Calculations on MoO2Cl2 adsorbed on a full inhibitor layer of HCOOH (bound by HCOOH + OH* → CHO2* + H2O; 4.5 per nm²) on amorphous Al$_2$O$_3$ surface bearing 7.2 OH groups per nm² (A = 1.11 nm² per cell) with transition-state theory on r²SCAN+rVV10 (remark: not checked against measurements; one patch of a glass that a learned potential made; the slab has a lower form; with estimated vibrations) yield an Arrhenius activation energy of molecular desorption at 400 °C of 0.98 eV, a log10 of the pre-exponential factor for molecular desorption in s⁻¹ at 400 °C of 17.9, a decadic logarithm of the molecular desorption rate constant in s⁻¹ at 250 °C of 8.4, a decadic logarithm of the molecular desorption rate constant in s⁻¹ at 400 °C of 10.5 and a decadic logarithm of the molecular desorption rate constant in s⁻¹ at 550 °C of 11.9.

With transition-state theory on r²SCAN+rVV10, we obtain for pyrrole adsorbed on bare TiN(100) (1.16 nm² cell) (remark: not checked against measurements) an Arrhenius activation energy of molecular desorption at 250 °C of 0.69 eV, a log10 of the pre-exponential factor for molecular desorption in s⁻¹ at 250 °C of 16.1, a decadic logarithm of the molecular desorption rate constant in s⁻¹ at 150 °C of 7.8, a decadic logarithm of the molecular desorption rate constant in s⁻¹ at 250 °C of 9.4, a decadic logarithm of the molecular desorption rate constant in s⁻¹ at 350 °C of 10.5 and a decadic logarithm of the molecular desorption rate constant in s⁻¹ at 450 °C of 11.2.

With transition-state theory on optB88-vdW//r²SCAN+rVV10, we obtain for HfCl4 adsorbed on a full inhibitor layer of trimethylamine (bound by NMe3 → C3H8N* + ½ H2; 3.2 per nm²), less one molecule per cell, on clean Ru(0001) surface (A = 1.57 nm² per cell) (remark: not checked against measurements; with estimated vibrations) an Arrhenius activation energy of molecular desorption at 250 °C of 1.94 eV, a decadic logarithm of the molecular desorption rate constant in s⁻¹ at 150 °C of -5.5, a decadic logarithm of the molecular desorption rate constant in s⁻¹ at 250 °C of -1.1 and a decadic logarithm of the molecular desorption rate constant in s⁻¹ at 350 °C of 1.9.

Calculations on tris(dimethylamino)silane adsorbed on methylated amorphous SiO$_2$ as a model for SiOCH, with 2.8 Si–CH$_3$ nm⁻² and 1.4 OH nm⁻² (A = 1.45 nm² per cell) with transition-state theory on r²SCAN+rVV10 (remark: not checked against measurements; one patch of a glass that a learned potential made; the slab may have a lower form) yield an Arrhenius activation energy of molecular desorption at 250 °C of 0.78 eV, a log10 of the pre-exponential factor for molecular desorption in s⁻¹ at 250 °C of 18.5, a decadic logarithm of the molecular desorption rate constant in s⁻¹ at 150 °C of 9.2, a decadic logarithm of the molecular desorption rate constant in s⁻¹ at 250 °C of 11.0, a decadic logarithm of the molecular desorption rate constant in s⁻¹ at 350 °C of 12.2 and a decadic logarithm of the molecular desorption rate constant in s⁻¹ at 450 °C of 13.1.

Calculations on HfCl4 adsorbed on a full inhibitor layer of (dimethylamino)trimethylsilane (bound by SiMe3(NMe2) + H* → SiC3H9* + C2H7N; 2.7 per nm²), less one molecule per cell, on amorphous WO3 with 4.1 OH per nm² (a model of tungsten's native oxide) (1.46 nm² cell) with transition-state theory on HSE06-D3(BJ)//r²SCAN+rVV10 (remark: not checked against measurements; one patch of a glass that a learned potential made; with estimated vibrations) yield an Arrhenius activation energy of molecular desorption at 250 °C of 1.22 eV, a decadic logarithm of the molecular desorption rate constant in s⁻¹ at 150 °C of 3.1, a decadic logarithm of the molecular desorption rate constant in s⁻¹ at 250 °C of 5.9 and a decadic logarithm of the molecular desorption rate constant in s⁻¹ at 350 °C of 7.8.

Calculations on MoCl5 adsorbed on a full inhibitor layer of butanethiol (bound by BuSH + OH* → C4H9S* + H2O; 3.1 per nm²) on amorphous Ta$_2$O$_5$ surface bearing 4.7 OH groups per nm² (A = 1.27 nm² per cell) with transition-state theory on HSE06-D3(BJ)//r²SCAN+rVV10 (remark: not checked against measurements; one patch of a glass that a learned potential made; other bonds change too; the slab has a lower form; with estimated vibrations) yield an Arrhenius activation energy of molecular desorption at 400 °C of 1.35 eV, a decadic logarithm of the molecular desorption rate constant in s⁻¹ at 250 °C of 3.9, a decadic logarithm of the molecular desorption rate constant in s⁻¹ at 400 °C of 6.8 and a decadic logarithm of the molecular desorption rate constant in s⁻¹ at 550 °C of 8.6.

Calculations on MoCl5 adsorbed on a full inhibitor layer of CF3COOH (bound by CF3COOH → C2OF3* + O* + ½ H2; 3.9 per nm²) on bare Mo(110) (1.54 nm² cell) with transition-state theory on optB88-vdW//r²SCAN+rVV10 (remark: not checked against measurements; with estimated vibrations) yield an Arrhenius activation energy of molecular desorption at 400 °C of 0.68 eV, a decadic logarithm of the molecular desorption rate constant in s⁻¹ at 250 °C of 10.2, a decadic logarithm of the molecular desorption rate constant in s⁻¹ at 400 °C of 11.7 and a decadic logarithm of the molecular desorption rate constant in s⁻¹ at 550 °C of 12.7.

Calculations on HfCl4 adsorbed on a full inhibitor layer of hexafluoroacetylacetone (enol) (bound by Hhfac → C5HO2F6* + ½ H2; 2.0 per nm²), less one molecule per cell, on bare W(110) (1.48 nm² cell) with transition-state theory on rev-vdW-DF2//r²SCAN+rVV10 (remark: not checked against measurements; with estimated vibrations) yield an Arrhenius activation energy of molecular desorption at 250 °C of 1.98 eV, a decadic logarithm of the molecular desorption rate constant in s⁻¹ at 150 °C of -5.2, a decadic logarithm of the molecular desorption rate constant in s⁻¹ at 250 °C of -0.7 and a decadic logarithm of the molecular desorption rate constant in s⁻¹ at 350 °C of 2.3.

With transition-state theory on HSE06-D3(BJ)//r²SCAN+rVV10, we obtain for H2 adsorbed on a full inhibitor layer of acetic acid (bound by AcOH + NH2* → C2H3O2* + NH3; 4.3 per nm²) on amorphous Si3N4 with 4.3 NH2 and 4.3 NH per nm² (1.16 nm² cell) (remark: r2SCAN+rVV10 missed its lab check on layers' densities and losses; one patch of a glass that a learned potential made; the slab has a lower form) an Arrhenius activation energy of molecular desorption at 250 °C of 0.01 eV, a decadic logarithm of the molecular desorption rate constant in s⁻¹ at 150 °C of 12.5, a decadic logarithm of the molecular desorption rate constant in s⁻¹ at 250 °C of 12.5, a decadic logarithm of the molecular desorption rate constant in s⁻¹ at 350 °C of 12.5 and a decadic logarithm of the molecular desorption rate constant in s⁻¹ at 450 °C of 12.5.

With transition-state theory on r²SCAN+rVV10, we obtain for tetrakis(tert-butoxo)hafnium adsorbed on a full inhibitor layer of ethanol (bound by EtOH → C2H5O* + ½ H2; 4.7 per nm²), less one molecule per cell, on clean Cu(111) surface (A = 1.48 nm² per cell) (remark: not checked against measurements; with estimated vibrations) an Arrhenius activation energy of molecular desorption at 250 °C of 0.86 eV, a log10 of the pre-exponential factor for molecular desorption in s⁻¹ at 250 °C of 20.8, a decadic logarithm of the molecular desorption rate constant in s⁻¹ at 150 °C of 10.6 and a decadic logarithm of the molecular desorption rate constant in s⁻¹ at 250 °C of 12.6.

Calculations on hexanethiol adsorbed on amorphous HfO2 with 6.7 OH per nm² (1.19 nm² cell) with transition-state theory on ωB97M-V//r²SCAN+rVV10 (remark: not checked against measurements; one patch of a glass that a learned potential made) yield an Arrhenius activation energy of molecular desorption at 250 °C of 1.23 eV, a decadic logarithm of the molecular desorption rate constant in s⁻¹ at 150 °C of 3.5, a decadic logarithm of the molecular desorption rate constant in s⁻¹ at 250 °C of 6.3, a decadic logarithm of the molecular desorption rate constant in s⁻¹ at 350 °C of 8.2 and a decadic logarithm of the molecular desorption rate constant in s⁻¹ at 450 °C of 9.6.

With transition-state theory on r²SCAN+rVV10, we obtain for aniline adsorbed on clean Pt(111) surface (A = 1.07 nm² per cell) (remark: its electronic state is in doubt) an Arrhenius activation energy of molecular desorption at 250 °C of 2.62 eV, a log10 of the pre-exponential factor for molecular desorption in s⁻¹ at 250 °C of 19.7, a decadic logarithm of the molecular desorption rate constant in s⁻¹ at 150 °C of -11.6, a decadic logarithm of the molecular desorption rate constant in s⁻¹ at 250 °C of -5.6, a decadic logarithm of the molecular desorption rate constant in s⁻¹ at 350 °C of -1.5 and a decadic logarithm of the molecular desorption rate constant in s⁻¹ at 450 °C of 1.4.